We ran G0W0 from r²SCAN (with r²SCAN's spin-orbit coupling added) on hexagonal GaYO₃ (space group #185) and found that its smallest direct bandgap in single-shot GW (G₀W₀) with spin–orbit effects is 5.36 eV and its theoretical Eg,dir − Eg (G0W0+SOC) is 0.00 eV.

We ran G0W0 from r²SCAN (with r²SCAN's spin-orbit coupling added) on Ti3Sn7O20 (space group Cmmm) and found that its smallest direct bandgap in single-shot GW (G₀W₀) with spin–orbit effects is 4.16 eV and its theoretical Eg,dir − Eg (G0W0+SOC) is 0.00 eV.

When Ca3Al3NbSi2O14 (space group P321) is calculated with G0W0 from r²SCAN (with r²SCAN's spin-orbit coupling added), the smallest direct bandgap in single-shot GW (G₀W₀) with spin–orbit effects is 6.77 eV and the theoretical Eg,dir − Eg (G0W0+SOC) is 0.00 eV.

When aluminum monotelluride (AlTe) (space group #166) is calculated with G0W0 from r²SCAN (with r²SCAN's spin-orbit coupling added), the smallest direct bandgap in single-shot GW (G₀W₀) with spin–orbit effects is 2.78 eV and the theoretical Eg,dir − Eg (G0W0+SOC) is 1.13 eV.

When As₂Te₂Se (space group #166) is calculated with G0W0 from r²SCAN (with r²SCAN's spin-orbit coupling added), the smallest direct bandgap in single-shot GW (G₀W₀) with spin–orbit effects is 0.60 eV and the theoretical Eg,dir − Eg (G0W0+SOC) is 0.07 eV.

We ran G0W0 from r²SCAN (with r²SCAN's spin-orbit coupling added) on GaSbSe3 (space group Pnma) and found that its smallest direct bandgap in single-shot GW (G₀W₀) with spin–orbit effects is 1.78 eV and its theoretical Eg,dir − Eg (G0W0+SOC) is 0.26 eV.

When orthorhombic distrontium silicide (space group #62) is calculated with G0W0 from r²SCAN (with r²SCAN's spin-orbit coupling added), the smallest direct bandgap in single-shot GW (G₀W₀) with spin–orbit effects is 0.94 eV and the theoretical Eg,dir − Eg (G0W0+SOC) is 0.00 eV.

We ran G0W0 from r²SCAN (with r²SCAN's spin-orbit coupling added) on Zn₂CdSe₃ (space group #44) and found that its smallest direct bandgap in single-shot GW (G₀W₀) with spin–orbit effects is 2.15 eV and its theoretical Eg,dir − Eg (G0W0+SOC) is 0.00 eV.

When chalcopyrite magnesium silicon phosphide is calculated with G0W0 from r²SCAN, the smallest direct bandgap in single-shot GW (G₀W₀) with spin–orbit effects is 2.34 eV and the theoretical Eg,dir − Eg (G0W0+SOC) is 0.00 eV.

We ran G0W0 from r²SCAN (with r²SCAN's spin-orbit coupling added) on SrBi2Ta2O9 (space group I4/mmm) and found that its smallest direct bandgap in single-shot GW (G₀W₀) with spin–orbit effects is 3.75 eV and its theoretical Eg,dir − Eg (G0W0+SOC) is 0.48 eV.

When HfTi2N4 (space group Fd-3m) is calculated with G0W0 from r²SCAN (with r²SCAN's spin-orbit coupling added), the smallest direct bandgap in single-shot GW (G₀W₀) with spin–orbit effects is 1.49 eV and the theoretical Eg,dir − Eg (G0W0+SOC) is 0.30 eV.

When rhombohedral lanthanum gallate is calculated with G0W0 from r²SCAN (with r²SCAN's spin-orbit coupling added), the smallest direct bandgap in single-shot GW (G₀W₀) with spin–orbit effects is 6.04 eV and the theoretical Eg,dir − Eg (G0W0+SOC) is 0.10 eV.

When CaIn2P2 (space group P63/mmc) is calculated with G0W0 from r²SCAN (with r²SCAN's spin-orbit coupling added), the smallest direct bandgap in single-shot GW (G₀W₀) with spin–orbit effects is 1.43 eV and the theoretical Eg,dir − Eg (G0W0+SOC) is 0.12 eV.

When LiSiBO₄ (space group #82) is calculated with G0W0 from r²SCAN, the smallest direct bandgap in single-shot GW (G₀W₀) with spin–orbit effects is 10.80 eV and the theoretical Eg,dir − Eg (G0W0+SOC) is 0.53 eV.

We ran G0W0 from r²SCAN (with r²SCAN's spin-orbit coupling added) on Y₂CaS₄ (space group #62) and found that its smallest direct bandgap in single-shot GW (G₀W₀) with spin–orbit effects is 3.07 eV and its theoretical Eg,dir − Eg (G0W0+SOC) is 0.00 eV.

We ran G0W0 from r²SCAN (with r²SCAN's spin-orbit coupling added) on AgCdGaTe3 (space group C2221) and found that its smallest direct bandgap in single-shot GW (G₀W₀) with spin–orbit effects is 1.12 eV and its theoretical Eg,dir − Eg (G0W0+SOC) is 0.00 eV.

We ran G0W0 from r²SCAN (with r²SCAN's spin-orbit coupling added) on Mg₃GeN₃ (space group #148) and found that its smallest direct bandgap in single-shot GW (G₀W₀) with spin–orbit effects is 3.73 eV and its theoretical Eg,dir − Eg (G0W0+SOC) is 0.26 eV.

When hexagonal perovskite Ta₄Ba₅O₁₅ is calculated with G0W0 from r²SCAN (with r²SCAN's spin-orbit coupling added), the smallest direct bandgap in single-shot GW (G₀W₀) with spin–orbit effects is 5.08 eV and the theoretical Eg,dir − Eg (G0W0+SOC) is 0.02 eV.

We ran G0W0 from r²SCAN (with r²SCAN's spin-orbit coupling added) on AlSiTe (space group R-3m) and found that its smallest direct bandgap in single-shot GW (G₀W₀) with spin–orbit effects is 2.18 eV and its theoretical Eg,dir − Eg (G0W0+SOC) is 0.39 eV.

We ran G0W0 from r²SCAN (with r²SCAN's spin-orbit coupling added) on Y2HfO5 (space group Pnma) and found that its smallest direct bandgap in single-shot GW (G₀W₀) with spin–orbit effects is 5.27 eV and its theoretical Eg,dir − Eg (G0W0+SOC) is 0.00 eV.

We ran G0W0 from r²SCAN (with r²SCAN's spin-orbit coupling added) on Ta₂Sn₃CdO₉ (space group #8) and found that its smallest direct bandgap in single-shot GW (G₀W₀) with spin–orbit effects is 3.54 eV and its theoretical Eg,dir − Eg (G0W0+SOC) is 0.03 eV.

We ran G0W0 from r²SCAN (with r²SCAN's spin-orbit coupling added) on GeS2 (space group I-42d) and found that its smallest direct bandgap in single-shot GW (G₀W₀) with spin–orbit effects is 4.31 eV and its theoretical Eg,dir − Eg (G0W0+SOC) is 0.00 eV.

When cadmium silicon phosphide chalcopyrite is calculated with G0W0 from r²SCAN (with r²SCAN's spin-orbit coupling added), the smallest direct bandgap in single-shot GW (G₀W₀) with spin–orbit effects is 2.10 eV and the theoretical Eg,dir − Eg (G0W0+SOC) is 0.00 eV.

When Y₂SrS₄ (space group #62) is calculated with G0W0 from r²SCAN (with r²SCAN's spin-orbit coupling added), the smallest direct bandgap in single-shot GW (G₀W₀) with spin–orbit effects is 3.33 eV and the theoretical Eg,dir − Eg (G0W0+SOC) is 0.00 eV.

When potassium hydrogen sulfide (KSH) (space group #11) is calculated with G0W0 from r²SCAN, the smallest direct bandgap in single-shot GW (G₀W₀) with spin–orbit effects is 5.95 eV and the theoretical Eg,dir − Eg (G0W0+SOC) is 0.00 eV.

We ran G0W0 from r²SCAN (with r²SCAN's spin-orbit coupling added) on InZnAgTe₃ (space group #122) and found that its smallest direct bandgap in single-shot GW (G₀W₀) with spin–orbit effects is 1.07 eV and its theoretical Eg,dir − Eg (G0W0+SOC) is 0.00 eV.

We ran G0W0 from r²SCAN (with r²SCAN's spin-orbit coupling added) on ullmannite-type IrBiS and found that its smallest direct bandgap in single-shot GW (G₀W₀) with spin–orbit effects is 1.38 eV and its theoretical Eg,dir − Eg (G0W0+SOC) is 0.30 eV.

We ran G0W0 from r²SCAN (with r²SCAN's spin-orbit coupling added) on Lu3Ga5O12 (space group Ia-3d) and found that its smallest direct bandgap in single-shot GW (G₀W₀) with spin–orbit effects is 5.86 eV and its theoretical Eg,dir − Eg (G0W0+SOC) is 0.00 eV.

We ran G0W0 from r²SCAN (with r²SCAN's spin-orbit coupling added) on ordered In₀.₇₅Al₁.₂₅O₃ (space group #230) and found that its smallest direct bandgap in single-shot GW (G₀W₀) with spin–orbit effects is 5.04 eV and its theoretical Eg,dir − Eg (G0W0+SOC) is 0.05 eV.

When matlockite-type BaBrF (space group P4/nmm) is calculated with G0W0 from r²SCAN (with r²SCAN's spin-orbit coupling added), the smallest direct bandgap in single-shot GW (G₀W₀) with spin–orbit effects is 7.60 eV and the theoretical Eg,dir − Eg (G0W0+SOC) is 0.00 eV.

We ran G0W0 from r²SCAN (with r²SCAN's spin-orbit coupling added) on ordered Hg₀.₅Cd₀.₅Te₀.₅Se₀.₅ (space group #24) and found that its smallest direct bandgap in single-shot GW (G₀W₀) with spin–orbit effects is 0.38 eV and its theoretical Eg,dir − Eg (G0W0+SOC) is 0.00 eV.

When double perovskite ReBa₂LiO₆ is calculated with G0W0 from r²SCAN (with r²SCAN's spin-orbit coupling added), the smallest direct bandgap in single-shot GW (G₀W₀) with spin–orbit effects is 3.70 eV and the theoretical Eg,dir − Eg (G0W0+SOC) is 0.06 eV.